Compound	Space group	System	Functional	Remark	Work function [eV]	observed
AsRuTe	P21/c, monoclinic	(001) face, 8.8 Å film	rSCAN	-	4.68	-
Zr6AlAs2	-	(10-10) film, about 13 Å thick (on the ordered crystal's own axes)	HISS	-	3.35	-
CoFeSi	P-62m, hexagonal	(10-10) face, 15.2 Å film	HISS	doubtful	4.25	-
MoTa5	P4/mmm, tetragonal	(110) face, 6.9 Å film	HSE06 hybrid DFT	-	4.86	-
Ca2Sr5	C2/c, monoclinic	(001) face, 15.9 Å film	v2-sregTM	-	2.64	-
IrTa	Pmma, orthorhombic	(001) face, 14.4 Å film	vdW-DF-cx	-	4.27	-
MoV8	I4/mmm, tetragonal	(100) face, 13.4 Å film	r2SCAN meta-GGA	-	3.73	-
MoAl	-	(100) film, about 8 Å thick, with Pt for the outermost Al	v2-sregTM	-	4.15	-
Al5Ni	P-3m1, trigonal	(10-10) face, 7.3 Å film	HSE06 hybrid DFT	-	4.31	-
VO2 (vanadium dioxide)	I4/m, tetragonal	(100) face, 15.0 Å film	DFT-LDA	-	5.80	VO2 (P21/c): work function = 4.81 eV
C2N2Ti3V	Cm, monoclinic	(010) face, 5.9 Å film	GGA-PBEsol	-	3.86	-
HfS2SnTe2	P2/m, monoclinic	sheet, 2 layers	HSE06+D3(BJ)	doubtful	5.43	-
As2Ni4Yb	P42/mnm, tetragonal	(001) face, 3.7 Å film	r²SCAN+rVV10	-	4.17	-
YAu2In	-	(110) film, about 7 Å thick, with Ag for the outermost Au	HISS	doubtful	3.95	-
WMoS3Se	-	As substituting for S (site 2 of 3) in a sheet, 5.56% As	MS1	doubtful	5.57	-
ZrTe3 (zirconium tritelluride)	P21/m, monoclinic	sheet, 1 layer	r²SCAN+D3(BJ)	doubtful	4.98	-